Relaxed structures from a DFT study of AlEt3 adsorbed on amorphous HfO2 with 6.7 F per nm²

They can include metastable forms and reference structures, such as a clean host or a free molecule. Learned potentials proposed many of the starting structures, and made any amorphous part.

A slab (AlC6F8H21Hf28O55), relaxed in r2SCAN+rVV10 with the first 49 atoms held:
119
Lattice="11.0452 0 0 -0.3012 10.8186 0 0 0 34" pbc="T T F"
H 3.936 6.808 5
O 4.146 7.473 5.655
H 0.503 1.544 6.021
H 2.618 3.776 6.006
O 1.034 0.885 6.479
O 1.971 3.436 6.627
H 6.892 8.544 6.691
O 1.544 9.102 6.869
O 9.528 8.735 7.066
Hf 3.057 7.979 7.209
H 4.377 10.627 7.22
O 2.018 6.307 7.3
O 4.565 9.685 7.311
O 6.901 8.257 7.61
Hf -0.088 9.996 7.559
O 10.165 4.413 7.75
Hf 2.333 1.742 7.914
O 4.261 1.958 7.916
Hf 1.026 4.792 7.981
H 6.879 6.044 7.958
O 9.872 0.572 8.287
O 6.962 5.309 8.578
O 7.571 2.533 8.751
Hf 8.725 8.243 8.782
O 1.72 0.124 8.932
Hf 5.617 9.168 9.042
O 1.548 3.061 9.13
Hf 8.717 4.309 9.109
O 3.958 7.954 9.117
Hf 5.618 2.347 9.356
O 9.403 6.454 9.389
O 10.53 9.066 9.431
O 5.564 0.263 9.567
Hf 8.797 1.012 9.78
O 7.66 9.826 9.836
O 0.983 5.385 9.872
O 5.046 4.194 9.951
O 6.887 7.56 9.973
O 9.74 2.813 10.215
Hf 6.206 5.764 10.69
O 1.466 8.172 10.661
Hf 0.733 10.249 10.7
Hf -0.152 6.857 10.828
Hf 0.517 3.438 10.92
O 7.726 4.499 10.956
O 4.279 2.079 11.061
O 6.846 1.814 11.203
Hf 3.387 7.977 11.179
O 5.192 9.052 11.168
O 9.905 0.177 11.296
O 0.957 1.482 11.346
O 4.179 6.146 11.36
O 10.294 5.045 11.606
O 2.747 10.181 11.579
Hf 5.183 0.326 11.667
Hf 4.032 3.96 11.811
O 9.412 8.106 11.787
Hf 7.381 8.734 11.766
O 2.046 4.108 12.18
O 6.847 6.853 12.398
Hf 7.382 3.187 12.603
O 5.776 4.402 12.648
O 6.666 10.449 12.636
O 0.377 9.899 12.732
O 0.391 6.859 12.935
Hf 10.716 1.062 12.986
O -0.05 3.136 13.188
O 2.972 8.085 13.235
O 8.778 1.755 13.358
O 4.38 0.157 13.533
O 3.777 2.751 13.535
Hf 10.295 5.116 13.59
O 8.305 4.737 13.734
Hf 10.123 8.555 13.736
Hf 2.2 10.097 13.743
O 7.952 8.641 13.863
O 1.506 1.183 14.023
O 6.369 1.941 13.982
Hf 1.905 3.294 14.11
Hf 7.503 6.604 14.245
Hf 7.71 0.351 14.341
O 3.325 5.178 14.386
Hf 1.918 6.843 14.407
O 9.592 10.523 14.5
O 9.503 6.785 14.629
O 0.857 5.012 14.819
F 5.507 7.145 14.808
Hf 4.566 1.6 14.939
O 0.947 8.596 14.854
H 9.975 2.996 15.314
F 2.98 10.814 15.629
F 6.103 0.248 15.721
F 5.18 3.504 15.81
Hf 4.648 5.501 15.787
F 2.835 2.619 15.866
F 6.782 5.508 15.884
H 7.751 2.056 16.007
F 3.177 7.065 16.05
H 7.187 9.092 16.162
C 8.689 1.684 16.448
C 9.698 2.838 16.359
Al 9.399 10.718 16.37
H 9.295 3.782 16.741
H 8.648 8.334 16.741
C 8.066 9.27 16.793
H 1.088 0.426 16.9
H 10.619 2.629 16.91
H 0.727 8.759 17.31
H 8.385 1.552 17.499
C -0.033 10.796 17.475
F 4.237 5.302 17.623
C 0.437 9.469 18.086
C 7.579 9.503 18.233
H 0.065 0.696 18.282
H 6.873 10.335 18.268
H 7.067 8.631 18.65
H 10.701 8.997 18.688
H 1.305 9.604 18.737
H 8.402 9.745 18.911

A slab (AlC6F8H21Hf28O55), relaxed in r2SCAN+rVV10 with the first 49 atoms held:
119
Lattice="11.0452 0 0 -0.3012 10.8186 0 0 0 34" pbc="T T F"
H 3.936 6.808 5
O 4.146 7.473 5.655
H 0.503 1.544 6.021
H 2.618 3.776 6.006
O 1.034 0.885 6.479
O 1.971 3.436 6.627
H 6.892 8.544 6.691
O 1.544 9.102 6.869
O 9.528 8.735 7.066
Hf 3.057 7.979 7.209
H 4.377 10.627 7.22
O 2.018 6.307 7.3
O 4.565 9.685 7.311
O 6.901 8.257 7.61
Hf -0.088 9.996 7.559
O 10.165 4.413 7.75
Hf 2.333 1.742 7.914
O 4.261 1.958 7.916
Hf 1.026 4.792 7.981
H 6.879 6.044 7.958
O 9.872 0.572 8.287
O 6.962 5.309 8.578
O 7.571 2.533 8.751
Hf 8.725 8.243 8.782
O 1.72 0.124 8.932
Hf 5.617 9.168 9.042
O 1.548 3.061 9.13
Hf 8.717 4.309 9.109
O 3.958 7.954 9.117
Hf 5.618 2.347 9.356
O 9.403 6.454 9.389
O 10.53 9.066 9.431
O 5.564 0.263 9.567
Hf 8.797 1.012 9.78
O 7.66 9.826 9.836
O 0.983 5.385 9.872
O 5.046 4.194 9.951
O 6.887 7.56 9.973
O 9.74 2.813 10.215
Hf 6.206 5.764 10.69
O 1.466 8.172 10.661
Hf 0.733 10.249 10.7
Hf -0.152 6.857 10.828
Hf 0.517 3.438 10.92
O 7.726 4.499 10.956
O 4.279 2.079 11.061
O 6.846 1.814 11.203
Hf 3.387 7.977 11.179
O 5.192 9.052 11.168
O 9.977 0.179 11.243
O 0.996 1.506 11.35
O 4.188 6.146 11.364
O 10.293 5.045 11.609
O 2.785 10.19 11.575
Hf 5.157 0.308 11.654
Hf 7.385 8.715 11.745
Hf 4.026 3.959 11.806
O 9.41 8.12 11.802
O 2.041 4.118 12.181
O 6.862 6.839 12.399
O 6.697 10.459 12.529
Hf 7.375 3.173 12.617
O 5.767 4.373 12.662
O 0.432 9.899 12.722
O 0.399 6.864 12.93
Hf 10.755 1.071 12.975
O -0.053 3.151 13.248
O 2.969 8.103 13.236
O 8.803 1.766 13.252
O 4.415 0.189 13.548
O 3.781 2.779 13.556
Hf 10.288 5.133 13.591
Hf 10.14 8.605 13.749
Hf 2.231 10.125 13.75
O 8.302 4.734 13.757
O 7.909 8.678 13.9
O 1.536 1.198 14.025
Hf 1.898 3.33 14.122
Hf 7.874 0.218 14.2
O 6.449 1.849 14.163
Hf 7.504 6.62 14.255
O 9.569 10.519 14.32
O 3.297 5.228 14.377
Hf 1.895 6.872 14.404
O 9.493 6.819 14.621
O 0.833 5.038 14.844
F 5.491 7.179 14.762
Hf 4.592 1.652 14.949
O 0.944 8.625 14.868
F 6.022 10.286 15.484
F 3.316 0.015 15.634
H 8.675 1.835 15.668
F 5.18 3.622 15.707
Hf 4.626 5.575 15.768
F 2.797 2.714 15.882
F 6.772 5.582 15.909
F 3.162 7.112 16.059
C 8.392 1.301 16.591
H 7.11 8.145 16.622
H 10.224 0.113 16.758
Al 6.729 0.22 17.07
H 7.962 2.166 17.128
H 4.284 1.865 17.194
H 8.612 8.858 17.208
C 9.679 0.872 17.319
H 10.358 1.715 17.47
C 7.639 8.471 17.527
C 5.141 1.32 17.608
F 4.266 5.337 17.62
H 4.618 0.501 18.125
H 7.828 7.578 18.128
H 6.152 3.176 18.167
H 9.459 0.454 18.303
C 6.807 9.534 18.265
C 5.755 2.282 18.649
H 5.864 9.085 18.6
H 6.575 1.82 19.211
H 7.328 9.83 19.181
H 5.015 2.606 19.383

A slab (AlC6F8H21Hf28O55), relaxed in r2SCAN+rVV10 with the first 49 atoms held:
119
Lattice="11.0452 0 0 -0.3012 10.8186 0 0 0 34" pbc="T T F"
H 3.936 6.808 5
O 4.146 7.473 5.655
H 0.503 1.544 6.021
H 2.618 3.776 6.006
O 1.034 0.885 6.479
O 1.971 3.436 6.627
H 6.892 8.544 6.691
O 1.544 9.102 6.869
O 9.528 8.735 7.066
Hf 3.057 7.979 7.209
H 4.377 10.627 7.22
O 2.018 6.307 7.3
O 4.565 9.685 7.311
O 6.901 8.257 7.61
Hf -0.088 9.996 7.559
O 10.165 4.413 7.75
Hf 2.333 1.742 7.914
O 4.261 1.958 7.916
Hf 1.026 4.792 7.981
H 6.879 6.044 7.958
O 9.872 0.572 8.287
O 6.962 5.309 8.578
O 7.571 2.533 8.751
Hf 8.725 8.243 8.782
O 1.72 0.124 8.932
Hf 5.617 9.168 9.042
O 1.548 3.061 9.13
Hf 8.717 4.309 9.109
O 3.958 7.954 9.117
Hf 5.618 2.347 9.356
O 9.403 6.454 9.389
O 10.53 9.066 9.431
O 5.564 0.263 9.567
Hf 8.797 1.012 9.78
O 7.66 9.826 9.836
O 0.983 5.385 9.872
O 5.046 4.194 9.951
O 6.887 7.56 9.973
O 9.74 2.813 10.215
Hf 6.206 5.764 10.69
O 1.466 8.172 10.661
Hf 0.733 10.249 10.7
Hf -0.152 6.857 10.828
Hf 0.517 3.438 10.92
O 7.726 4.499 10.956
O 4.279 2.079 11.061
O 6.846 1.814 11.203
Hf 3.387 7.977 11.179
O 5.192 9.052 11.168
O 9.914 0.179 11.292
O 0.961 1.486 11.343
O 4.182 6.145 11.36
O 10.297 5.042 11.607
O 2.746 10.176 11.572
Hf 5.187 0.324 11.656
Hf 4.034 3.957 11.811
O 9.41 8.109 11.804
Hf 7.388 8.732 11.765
O 2.047 4.101 12.181
O 6.857 6.856 12.399
Hf 7.384 3.192 12.604
O 5.776 4.401 12.648
O 6.679 10.456 12.606
O 0.381 9.894 12.734
O 0.39 6.857 12.939
Hf 10.733 1.066 12.982
O -0.046 3.135 13.21
O 2.967 8.081 13.236
O 8.79 1.762 13.341
O 4.382 0.16 13.511
O 3.79 2.745 13.537
Hf 10.293 5.115 13.592
O 8.3 4.74 13.73
Hf 2.208 10.096 13.736
Hf 10.124 8.558 13.761
O 7.937 8.669 13.897
O 1.526 1.181 14.009
O 6.395 1.94 14.005
Hf 1.914 3.299 14.116
Hf 7.74 0.341 14.305
Hf 7.492 6.606 14.253
O 3.31 5.156 14.389
Hf 1.913 6.843 14.413
O 9.596 10.531 14.488
O 9.491 6.78 14.618
O 0.849 5.012 14.83
F 5.47 7.097 14.761
Hf 4.585 1.586 14.927
O 0.945 8.592 14.866
H 9.641 3.011 15.373
F 6.122 0.112 15.627
F 3.011 10.802 15.616
F 5.188 3.483 15.82
Hf 4.641 5.475 15.787
F 2.854 2.616 15.862
F 6.77 5.49 15.873
F 3.178 7.047 16.053
H 7.597 1.736 16.22
H 7.02 8.47 16.166
C 9.431 2.799 16.424
Al 9.612 10.707 16.378
C 8.619 1.493 16.542
H 1.098 1.195 16.726
H 9.563 8.155 16.701
H 8.888 3.659 16.826
H 10.388 2.735 16.944
C 8.949 8.974 17.104
H 0.925 10.342 17.149
C 0.559 0.389 17.23
C 7.482 8.537 17.159
H 8.431 1.287 17.609
F 4.243 5.29 17.628
H 7.343 7.573 17.659
H 6.863 9.264 17.69
H 9.313 9.052 18.14
C 0.374 0.74 18.716
H 10.784 1.62 18.859
H 1.326 0.959 19.208
H 10.654 10.741 19.274

A slab (AlC6F8H21Hf28O55), relaxed in r2SCAN+rVV10 with the first 49 atoms held:
119
Lattice="11.0452 0 0 -0.3012 10.8186 0 0 0 34" pbc="T T F"
H 3.936 6.808 5
O 4.146 7.473 5.655
H 0.503 1.544 6.021
H 2.618 3.776 6.006
O 1.034 0.885 6.479
O 1.971 3.436 6.627
H 6.892 8.544 6.691
O 1.544 9.102 6.869
O 9.528 8.735 7.066
Hf 3.057 7.979 7.209
H 4.377 10.627 7.22
O 2.018 6.307 7.3
O 4.565 9.685 7.311
O 6.901 8.257 7.61
Hf -0.088 9.996 7.559
O 10.165 4.413 7.75
Hf 2.333 1.742 7.914
O 4.261 1.958 7.916
Hf 1.026 4.792 7.981
H 6.879 6.044 7.958
O 9.872 0.572 8.287
O 6.962 5.309 8.578
O 7.571 2.533 8.751
Hf 8.725 8.243 8.782
O 1.72 0.124 8.932
Hf 5.617 9.168 9.042
O 1.548 3.061 9.13
Hf 8.717 4.309 9.109
O 3.958 7.954 9.117
Hf 5.618 2.347 9.356
O 9.403 6.454 9.389
O 10.53 9.066 9.431
O 5.564 0.263 9.567
Hf 8.797 1.012 9.78
O 7.66 9.826 9.836
O 0.983 5.385 9.872
O 5.046 4.194 9.951
O 6.887 7.56 9.973
O 9.74 2.813 10.215
Hf 6.206 5.764 10.69
O 1.466 8.172 10.661
Hf 0.733 10.249 10.7
Hf -0.152 6.857 10.828
Hf 0.517 3.438 10.92
O 7.726 4.499 10.956
O 4.279 2.079 11.061
O 6.846 1.814 11.203
Hf 3.387 7.977 11.179
O 5.192 9.052 11.168
O 9.978 0.18 11.242
O 0.996 1.507 11.35
O 4.188 6.147 11.365
O 10.292 5.046 11.61
O 2.787 10.192 11.575
Hf 5.154 0.307 11.654
Hf 7.385 8.714 11.744
Hf 4.026 3.96 11.805
O 9.409 8.124 11.804
O 2.042 4.122 12.182
O 6.871 6.836 12.388
O 6.698 10.457 12.53
Hf 7.376 3.172 12.617
O 5.769 4.374 12.657
O 0.433 9.901 12.722
O 0.396 6.865 12.93
Hf 10.755 1.071 12.975
O -0.053 3.152 13.247
O 2.965 8.107 13.235
O 8.803 1.766 13.257
O 4.415 0.199 13.55
O 3.782 2.787 13.556
Hf 10.285 5.133 13.593
O 8.297 4.729 13.767
Hf 10.14 8.603 13.75
Hf 2.232 10.129 13.752
O 7.901 8.67 13.913
O 1.536 1.202 14.026
Hf 1.899 3.334 14.122
Hf 7.871 0.217 14.2
O 6.455 1.85 14.171
Hf 7.495 6.614 14.248
O 9.566 10.515 14.316
O 3.294 5.234 14.393
Hf 1.894 6.874 14.404
O 9.488 6.817 14.62
F 5.468 7.153 14.695
O 0.829 5.039 14.843
O 0.941 8.626 14.868
Hf 4.596 1.662 14.951
F 6.019 10.274 15.475
F 3.318 0.019 15.635
H 8.742 1.736 15.713
F 5.202 3.651 15.684
Hf 4.615 5.591 15.787
F 2.804 2.721 15.88
F 6.771 5.666 15.96
F 3.152 7.129 16.063
C 8.404 1.227 16.631
H 9.754 10.623 16.886
H 5.56 8.118 17.005
Al 6.702 0.198 17.072
H 4.276 1.9 17.182
H 8.036 2.119 17.166
C 9.638 0.685 17.376
H 10.437 1.428 17.439
C 5.135 1.349 17.583
F 4.193 5.287 17.616
H 4.609 0.545 18.119
H 6.191 3.192 18.103
C 5.555 8.429 18.056
H 7.621 9.073 18.16
H 4.543 8.793 18.253
C 6.624 9.509 18.301
H 9.382 0.395 18.397
C 5.776 2.316 18.603
H 5.702 7.538 18.672
H 6.589 1.845 19.17
H 5.048 2.671 19.334
H 6.598 9.817 19.353
